First-principles data

formula  space group  case  theory  remark  density of states within about 0.4 eV of the Fermi energy [states/eV per atom]
trigonal ordered NbW₀.₅Mo₀.₅S₄  P3m1  ε_biax = +1% in the (0001) plane  DFT (LDA)  doubtful  0.356